DFT results

## Cs₂VCl₄Br₂ (101) [I4/mmm, No. 139], 11.9 Å film
DFT (LDA) results
remark: doubtful: it includes the strain energy of another functional's geometry
surface energy per unit area: 0.13 J m⁻²